Computed values

HfZrTi2As2 (space group Cmcm) / LDA (VWN) (remark: doubtful: it includes the strain energy of another functional's geometry) / excess enthalpy over a mechanical mixture of I4/mmm ZrTiAs and I4/mmm HfTiAs: 0.824 meV/atom